DFT results

Q: What does PBEsol give for orthorhombic GeSi3 [Pmc2_1] (sheared by +4.5% between the [001] and [100] axes)?
A: The lowest optical phonon at the zone centre (negative if imaginary) is 70.12 cm⁻¹.

Q: What does PBE give for trigonal In2YAlN4 [P3m1] (remark: without LO-TO splitting)?
A: The highest zone-center phonon is 738 cm⁻¹.